First-principles data

[rev-vdW-DF2] MeNH2 adsorbed on bare cubic TaN(100), distorted, coverage 0.65 per nm², intact (remark: the thin slab distorts; the surface is metastable, as it has a lower form): shortest bond length between an N atom of the adsorbate and an Ta atom of the surface = 2.29 angstrom
[rev-vdW-DF2] Zr(NMe2)4 adsorbed on bare Ta(110), coverage 0.81 per nm², intact: shortest bond length between an N atom of the adsorbate and an Ta atom of the surface = 2.27 angstrom